We ran r2SCAN on NaSrSb [P6$_3$/mmc, hexagonal] and found that its hole effective mass (harmonic mean over directions) is 0.146 m₀.

We ran r2SCAN on SnGePb4 [Cm] and found that its D$_{calc}$ is 7.564 g/cm^3, its mean nearest-neighbour (NN) spacing is 2.785 Å, its lattice parameter a is 15.71 Å, its unit-cell parameter b is 4.690 Å, its lattice parameter c is 6.731 Å and its lattice angle β of the conventional cell is 115.4 deg.

We ran PBEsol on Sn$_5$S$_2$Se$_2$Te [R3m, rhombohedral] (+1.6% biaxial strain in the (10-10) plane) and found that its calculated band gap E$_g$ is 0.00 eV.

When Mg2Ge2P3As [C2] is calculated with GLLB-SC, the calculated band gap E$_g$ is 2.38 eV.

We ran HISS on Zr2Nb2B3 [C2/m] (on the lattice of Zr2Nb2C3) and found that its N(E) within ~0.2 eV of E$_F$ is 0.325 states/eV per atom.

We ran MACE-MPA-0 (machine-learned potential) on Ca$_3$Al$_3$Ge$_2$NbO$_{14}$ [P321, trigonal] (on the lattice of Ca3Al3Si2NbO14) and found that its G$_{VRH}$ is 39.93 GPa, its VRH Young's modulus is 107.1 GPa, its elastic stiffness constant C$_{11}$ is 144.8 GPa, its elastic stiffness constant C$_{12}$ is 85.32 GPa, its elastic stiffness constant C$_{13}$ is 85.40 GPa and its elastic stiffness constant C$_{33}$ is 234.5 GPa.

When Mn$_2$Ir$_2$Co$_2$GaSi [P$\bar{4}$m2, tetragonal] is calculated with HISS, the calculated band gap E$_g$ is 0.00 eV.

We ran r2SCAN on Pt$_2$GaSi [P2$_1$/m, monoclinic] and found that its heat of formation is -0.76 eV per atom.

We ran PET-OMat-S (machine-learned potential) on BeZn$_4$S$_5$ [R3m, rhombohedral] and found that its frequency of the lowest Γ-point optical mode (negative values denote imaginary frequencies) is 52.31 cm⁻¹.

We ran PBEsol on Cs$_2$GeCl$_5$Br [I4mm, tetragonal] (+1.5% uniaxial strain along [001]) and found that its hole effective mass (harmonic mean over directions) is 1.355 m₀, its strain energy is 0.040 meV per atom and its longitudinal stress in uniaxial tension (+) or compression (−) is 0.184 GPa.

We ran r2SCAN on FeCo$_3$Au$_3$ [Cm, monoclinic] (+3% uniaxial strain along [100], other dimensions held) and found that its N(E) within ~0.2 eV of E$_F$ is 0.597 states/eV per atom, its degree of spin polarisation around E$_F$ is -57.99 %, its maximum site-projected spin moment is 3.188 μB, its strain energy is 7.171 meV per atom and its longitudinal stress in uniaxial tension (+) or compression (−) is 5.059 GPa.

We ran r²SCAN+D4 on 15R-SiC and found that its average electron effective mass is 0.35 m₀. Experimentally, it has an electron mass of 1 m_e (15R).

We ran r²SCAN+rVV10 on TiNi austenite and found that its N(E) within ~0.2 eV of E$_F$ is 1.253 states/eV per atom and its Fermi velocity averaged over the Fermi surface is 3.623 10⁵ m/s.

When ScRh$_4$In$_3$ [Pmmm, orthorhombic] is calculated with BLYP (remark: doubtful: it includes the strain energy of another functional's geometry), the heat of formation is -0.50 eV per atom.

When K$_2$IrBr$_5$ [P4/mmm, tetragonal] is calculated with r2SCAN, the D$_{calc}$ is 4.168 g/cm^3, the mean nearest-neighbour (NN) spacing is 2.779 Å, the lattice parameter a is 7.263 Å, the lattice parameter c is 5.060 Å and the mean distance between the potassium site and the 10 closest atoms is 3.611 Å.

We ran LDA on C2H4N4 [P21/c] (remark: doubtful: it includes the strain energy of another functional's geometry) and found that its heat of formation is -0.21 eV per atom.